DFT results

(11̄02)-oriented α-Al₂O₃ with a hydroxylated surface (4.1 terminal and 4.1 bridging OH sites/nm²), loss peak (mostly the O-H stretch of hydrogen-bonded OH bonded to three Al) in the infrared difference spectrum (after less before, reacting groups only, field normal to the surface, 20 cm-1 line width) of the step O-H* + HfCl4 → O-HfCl3* + HCl, 1.2 nm² supercell by r²SCAN+rVV10 (remark: not checked against measurements; the product may have lower forms) -> loss of infrared intensity per cell, expressed as that of a single line of equal height 570 km/mol
zircon (O₄SiZr), fluorine–fluorine complex (F_O–F_O), charge +1, spin 1/2, about C2 symmetry, nucleus: Zr with 6 O at 2.14 to 2.33 Å and 2 F at 2.32 Å, with the most spin by PBEsol on HSE06 geometries (remark: hardly checked against measurements for such a metal; this charge is never the stable one; the orbital term is left out, and may be large; the isotropic part lacks core polarization) -> axial hyperfine parameter b of ⁹¹Zr (defined by A∥ = a + 2b) 22.7 MHz
BN (F-43m), recoiling N atom, bonded to 4 B, 184-atom cell at 0 K, kicked about 3° off [-1-1-1], 3° from pointing at a bonded neighbour, on a line that passes 0.1 Å from the B atom 1.6 Å ahead, one trajectory after a recoil of 97.2 eV by r2SCAN meta-GGA (remark: not checked against measurements) -> maximum potential energy along the trajectory relative to the perfect crystal 67.20 eV
SiH3(NiPr2) adsorbed on GaN(0001), with OH on three in four of the top Ga atoms and H2O on the rest, coverage 0.95 per nm², intact by r²SCAN+rVV10 (remark: the slab has an unscreened polarization field; the surface is metastable, as it has a lower form) -> adsorbate net charge from Bader analysis 0.02 e, adsorption-induced vacuum level shift -0.29 eV